DFT results

Formula & Symmetry & System & Method & Remark & Result \\
\hline
reaction (Cp)* → cyclo[CCHCHCHCH]* + H* on N-terminated ε-TaN(10-11) & - & - & r²SCAN+rVV10//rev-vdW-DF2 & not checked against measurements & energy change of the surface reaction, each species adsorbed on its own -0.80 eV \\
orthorhombic Ta₅B₆ & No. 65 & r2SCAN structure, axes a < c < b & HSE06 & - & ρ₀λ product along a (constant mean free path approximation) 12.1 ×10⁻¹⁶ Ω m²; ρλ along the b axis at constant λ 13.3 ×10⁻¹⁶ Ω m²; (ρ₀λ)_c, constant mean free path 14.0 ×10⁻¹⁶ Ω m²; resistivity × mean free path (constant MFP, based on direction-averaged conductivity) 13.1 ×10⁻¹⁶ Ω m² \\
Si-O bond breaking by H₂SO₄(aq) in SiO₂ modeled as a Si(OSiH₃)₃-OH cluster & - & 3 further explicit waters, etchant at 1 mol/L, its parts already together, associative path & ωB97M-V/SMD//B3LYP-D4 & this method missed its lab check & free energy of activation ΔG_act (25 °C, max. rise from reactants or any prior minimum) 73.6 kJ/mol; common logarithm of the transition-state theory (TST) rate per bond per second with 1 molar pre-associated etchant at 25 °C -0.1 \\
orthorhombic Rh₂Si (011) surface & No. 62 & outer planes as cut: Rh2/Rh2/Si2/Si2 at depths of 0.0/0.9/1.1/2.1 Å, axes: 5.5 × 3.9 × 7.4 Å & optB88-vdW//rev-vdW-DF2 & not checked against measurements & work function φ 4.76 eV \\
a shorted capacitor of polar (Pca21) Hf0.5Zr0.5O2 (111) between Ru(0001) electrodes & - & 8 cation planes thick, ordered alloy, hcp Ru strained to fit the film, abrupt single-domain model, polarization counted from cubic fluorite, at the interface that the polarization points toward & r²SCAN+rVV10 & not checked against measurements & d_int (last cation plane of the film to first plane of the electrode) 2.80 Å; rumpling of the electrode's first atomic plane 0.16 Å; areal Bader charge density of the nearer half of the electrode -0.74 e/nm²; ⟨q_Bader⟩ of the film's outermost O atoms -1.27 e; z(outermost O) − z(outermost cations) in the film (z pointing outward) 0.80 Å \\
reaction IrO(cod)* → IrO* + cod* on Ir(111) & - & cod: 1,5-cyclooctadiene & harmonic transition-state theory on r²SCAN+rVV10//rev-vdW-DF2 & the same calculation in rev-vdW-DF2 missed its lab check on barriers & log10 k_fwd (s⁻¹) at 200 °C -7.4; log10 k_fwd (s⁻¹) at 300 °C -3.5; log10 k_fwd (s⁻¹) at 400 °C -0.8; log10(k_rev/s⁻¹) at 300 °C, per site at unit coverages -3.6 \\
4H-SiC & P63mc & Mn on Si's site, on the hexagonal site of Si, net spin 4 μB at charge -1 and 5 μB at charge -2 & r²SCAN & this method missed its lab check & (-1/-2) level relative to the valence band maximum 1.96 eV; (-1/-2) level's depth below the conduction band minimum 0.65 eV \\
amorphous InGaZnO₄ (a-InGaZnO₄) & - & O atom (bonded to 1 In, 2 Ga and 1 Zn; 3.53 Å from the defect) at an O vacancy holding one H (charge +1; as H on metal; the missing O was bonded to 1 In, 1 Ga and 1 Zn; nearest metals Ga at 1.7 Å, Zn at 2.1 Å, In at 2.3 Å, Zn at 2.8 Å and Zn at 3.0 Å) & r²SCAN & such values missed their lab check; a learned potential made the glass & oxygen-17 quadrupolar coupling C_Q -3.39 MHz; electric-field-gradient (EFG) asymmetry η 0.56 \\
formation of SiH₃SiH₂* and HBr* from Si₂H₆* and Br* on the Si-terminated (021) surface of C49-TiSi₂ (lattice constants a < c < b) & - & - & harmonic transition-state theory on rev-vdW-DF2 & this method missed its lab check on barriers; probably too high; only an estimate, as no saddle converged & log10 of the forward rate constant in site⁻¹ s⁻¹ at 200 °C and unit coverages 7.1; log10 of the forward rate constant in site⁻¹ s⁻¹ at 300 °C and unit coverages 8.1; log10 of the forward rate constant in site⁻¹ s⁻¹ at 400 °C and unit coverages 8.8; log10(k_rev/s⁻¹) at 300 °C, per site at unit coverages 13.1 \\
α-cristobalite SiO₂(101) with 4.9 single Si-OH groups per nm² & - & reaction O-H* + O-HfCl3* → (O)2HfCl2* + HCl (later ligand exchange; following O-H* + HfCl4 → O-HfCl3* + HCl; the grafted Hf is bonded to one O and one OH of the surface), 1.63 nm² cell & r²SCAN+rVV10 & this method missed its lab check on barriers & barrier height 0.69 eV; reverse barrier from the adsorbed products 0.12 eV; overall activation energy, largest rise from any state to a later one, with desorption included 0.78 eV \\
the reaction CH3N(CH3)CH2CN(CH)CH3* → CH3N(CH2)CH2CN(CH)CH3* + H* on Al/Co-terminated CoAl(110) & - & - & harmonic transition-state theory on rev-vdW-DF2 & this method missed its lab check on barriers & log10 k_fwd (s⁻¹) at 200 °C 7.4; log10 k_fwd (s⁻¹) at 300 °C 8.4; log10 k_fwd (s⁻¹) at 400 °C 9.1; log10(k_rev/s⁻¹) at 300 °C, per site at unit coverages 3.5 \\
wurtzite CdSe & No. 186 & Ta-for-Cd substitution & r²SCAN+rVV10 & the spin is unsure & N_unpaired (q = +3) 0.0; N_unpaired (q = +2) 1; N_unpaired (q = +1) 2; on-site magnetic moment of Ta in the +2 charge state, integrated over the PAW sphere 0.66 μB; on-site magnetic moment of Ta in the +1 charge state, integrated over the PAW sphere 1.28 μB \\
decomposition of CH₃CHC* into CH₂CHC* and H* over Ni/Si-terminated NiSi(010) (lattice constants ordered b < a < c) & - & - & rev-vdW-DF2 & not checked against measurements & energy change of the surface reaction, each species adsorbed on its own -0.23 eV \\
clean Ge(001)-(2×1) surface with Si as the topmost atomic layer & - & reaction AsH3(g) → AsH2* + H* (dissociative adsorption) at the two atoms of one dimer (bare Si and bare Si), 2.56 nm² cell & r²SCAN+rVV10 & - & interatomic distance of the newly created As-Si bond in the reaction product 2.38 Å; interatomic distance of the newly created H-Si bond in the reaction product 1.49 Å \\
a-InGaZnO (In:Ga:Zn = 2:1:3) with one O atom replaced by F & - & at an O site originally bonded to Zn at 1.85 Å, Zn at 2.10 Å, In at 2.15 Å, Fermi level at the conduction band minimum, against ½F2 and ½O2 & r²SCAN & a learned potential made the glass; not checked against measurements; one site in one model; in a larger cell the conduction band may take its electrons; includes a lasting rearrangement of the glass & E_form, charge state -1 0.91 eV \\
wurtzite AlN co-doped with Ga (16.7% of cation sites) and Lu (16.7% of cation sites) & - & stress-free, one quasi-random Al32Ga8Lu8N48 cell & r²SCAN+rVV10 & - & Bader charge of Al (average) 2.49 e; Bader charge of Ga (average) 1.63 e; Bader charge of Lu (average) 1.93 e; Bader charge of N (average) -2.26 e \\
a-InGaZnO (In:Ga:Zn = 5:1:3) & - & Zn atom (bonded to 3 O; 2.64 Å from the defect) at interstitial H (charge -1; as a hydroxyl; nearest metals Zn at 2.3 Å, Zn at 2.6 Å, Zn at 2.6 Å, In at 2.7 Å and Ga at 3.0 Å) & LAK on r²SCAN geometries & such values missed their lab check; a learned potential made the glass; it may ionize in a larger cell; metals trap two of the electrons, and in HSE06 such forms are almost never as stable as charge +1 & C_Q (e²qQ/h) of ⁶⁷Zn -13.8 MHz \\
indium zinc oxide (amorphous, 1 In per 1 Zn) & - & O atom (bonded to 2 In and 2 Zn; 3.93 Å from the defect) at interstitial H (charge -1; as H on metal; nearest metals In at 1.8 Å, Zn at 1.9 Å, In at 2.5 Å, In at 2.8 Å and Zn at 2.8 Å) & LAK on r²SCAN geometries & such values missed their lab check; a learned potential made the glass; usually not the lowest form at this charge & oxygen-17 quadrupolar coupling C_Q -1.46 MHz \\
Au diffusion in bulk fcc Cu & - & - & PBEsol & the same calculation in r2SCAN missed its lab check & relative stability of substitutional Au (energy above the lowest-energy Au state there) 0.00 eV; energy of the Au_Cu–v_Cu pair above the most favourable Au configuration there 1.10 eV \\
hydroxyl-terminated α-Al₂O₃(0001), 15.3 bridging OH per nm² & - & reaction O-H* + O-Si(OEt)3* → (O)2Si(OEt)2* + EtOH (later ligand exchange; following O-H* + Si(OEt)4 → O-Si(OEt)3* + EtOH; the grafted Si is bonded to one O of the surface), 1.37 nm² cell & RPBE//r²SCAN+rVV10 & not checked against measurements & ΔE_rxn (separated products) 0.23 eV; reaction energy to separated products at the most favourable site found 0.17 eV; E_rxn, adsorbed final state, no desorption 0.24 eV; product desorption energy -0.02 eV \\
reaction Ru(PhEt)* → Ru* + PhEt* on Ru(10-11) & - & PhEt: ethylbenzene & harmonic transition-state theory on optB88-vdW//rev-vdW-DF2 & the same calculation in rev-vdW-DF2 missed its lab check on barriers; close to its periodic image, so may depend on the cell's size; DFT didn't follow the whole path & log10 k_fwd (s⁻¹) at 200 °C 1.2; log10 k_fwd (s⁻¹) at 300 °C 3.1; log10 k_fwd (s⁻¹) at 400 °C 4.4; log10(k_rev/s⁻¹) at 300 °C, per site at unit coverages 0.8 \\
Si(100)-(2×1), with one F on each dimer atom & - & etch step (*Ge)2(*GeF)SiF + HF(g) → (*Ge)(*GeF)SiF2 + *GeH (HF breaking the Si-Ge back bond; Ge in place of three of the site's Si neighbours), 1.18 nm² cell & rev-vdW-DF2//r²SCAN+rVV10 & r2SCAN+rVV10 missed its lab check on barriers & activation energy Ea with respect to the adsorbed reactant state 1.37 eV; ΔE‡ measured from the separated reactants 1.03 eV; ΔE‡_rev 1.60 eV \\
CCHCHCCC* dissociation into CCHCHC* and C2* on the Al/Ir-terminated IrAl(110) surface & - & - & r²SCAN+rVV10//rev-vdW-DF2 & not checked against measurements & energy change of the surface reaction, each species adsorbed on its own 0.07 eV \\
cubic AuTi₃H₃ & No. 223 & r2SCAN structure & HSE06 + Boltzmann transport with a constant mean free path & not checked against measurements & transverse orbital magnetoresistance ratio averaged over three axes for field times mean free path of 100 T nm 1.2 %; transverse orbital magnetoresistance ratio averaged over three axes for field times mean free path of 1000 T nm 53 %; longitudinal orbital MR (three-axis average, field × mean free path = 100 T nm) 0.15 %; longitudinal orbital MR (three-axis average, field × mean free path = 1000 T nm) 1.3 % \\